DFT results

Calculations on vanadium at the Ti position in LiNbO3-type magnesium titanium trioxide (space group R3c, rhombohedral) (1 in 8) with TASK yield a computed largest E$_g$ near the Fermi energy of 2.766 eV and a computed E$_{gap}$ (HOMO-LUMO) of 0.000 eV. As measured, undoped MgTiO3 (geikielite, R-3) has a band gap of 3.7 eV.
With r2SCAN meta-GGA, we obtain for RhPd$_2$Cu$_5$ (100) (space group I4/mmm, tetragonal) (7.6 Å film) a specific surface energy of 1.77 J m⁻².
With HSE06 hybrid DFT, we obtain for the (100) surface of Mg2Cd2HgTe5 (space group Imm2) (6.9 Å film) an EA of 3.40 eV.
With r2SCAN0, we obtain for Mg$_{12}$CSe$_{11}$ (space group Cc, monoclinic) (middle pair) a computed E$_{gap}$ (HOMO-LUMO) of 3.061 eV, a total spin moment per cell of 4 μ_B and a largest local magnetic moment (spin contribution) of 1.252 μ_B.
Calculations on ordered IrIn$_{0.5}$Ga$_{0.5}$ (space group P4/mmm, tetragonal) with r2SCAN meta-GGA yield a volume per atom of 15.3 Å^3/atom.
With optB88-vdW, we obtain for HfZrO (space group P2/m, monoclinic) a computed E$_g$ of 0.00 eV.
With r2SCAN meta-GGA, we obtain for Zr$_4$Pd$_3$PtSnGeSi$_2$ (space group Cm, monoclinic) a formation energy of -0.91 eV atom⁻¹.
Calculations on rhombohedral MnC2O6 (space group R-3, rhombohedral) with PBEsol+SOC (remark: doubtful) yield a harmonic average of the effective mass of holes over crystal directions of 1.737 mₑ.
With optB88-vdW, we obtain for Ag$_8$Cu (100) (space group P$\bar{1}$, triclinic) (9.4 Å film) a vacuum work function of 4.26 eV.
With HSE06 hybrid DFT, we obtain for Zn4AuP7 (space group P1) (middle pair) (remark: doubtful: it includes the strain energy of another functional's geometry) a pair interaction energy E$_{int}$ (negative values indicate attraction) of -0.373 eV.
With DFT (PBEsol), we obtain for c-boron monoarsenide (110) (16.9 Å film) an ionization potential of 5.08 eV.
With DFT-LDA, we obtain for the $\mathrm{P_{N}}$ defect (next to 2 Si and 2 Sn) in Sn$_3$GeSi$_2$N$_8$ (space group R3m, rhombohedral) (1 in 16) (remark: doubtful: it includes the strain energy of another functional's geometry) a substitution energy E$_{sub}$ of 3.08 eV.
With r2SCAN meta-GGA, we obtain for Rh$_3$Pd (100) (space group I4/mmm, tetragonal) (7.6 Å film) a density of states within about 0.2 eV of the Fermi energy of 1.798 states/eV per atom.
With r2SCAN meta-GGA, we obtain for Zr$_5$Ti$_4$Ir$_4$ (110) (space group I4/m, tetragonal) (7.5 Å film) a computed E$_g$ of 0.00 eV.
With r2SCAN+D3(BJ)-ATM+SOC, we obtain for CsGaP (space group Immm) (remark: doubtful: it includes the strain energy of another functional's geometry) a formation energy of -0.49 eV atom⁻¹.
Calculations on the $\mathrm{Li_{Au}}$ defect in In$_2$Au$_2$Sn (space group P$\bar{3}$m1, trigonal) (1 in 12) with r2SCAN meta-GGA yield a unit cell dimension a of 4.393 Å, a c-axis lattice parameter of 7.085 Å, a ⟨d⟩ from the doped site to its 7 NNs of 2.827 Å and a volume change per atom of -0.505 %.